Calculated properties

Te3S (space group P3121) | r2SCAN meta-GGA | conduction-band density of states effective mass 0.82 m_e | effective electron mass m_n* in the direction of lowest mass 0.39 m_e | maximum directional electron effective mass 0.54 m_e | interband spacing to the next-higher band at the electron band edge 1.20 eV | density of states effective mass of holes m_dh 2.98 m_e | hole effective mass in the lightest direction 0.25 m_e
NiCa4BN4 (space group P4/mmm, tetragonal) | r2SCAN meta-GGA (remark: the magnetic order is undecided) | largest atom-resolved magnetic moment 0.66 μ_B | magnetization 0.08 T | magnitude of the spin polarisation of the Fermi-level density of states 100 % | energy by which FM order is favored over the best competing order 0.7 meV per magnetic atom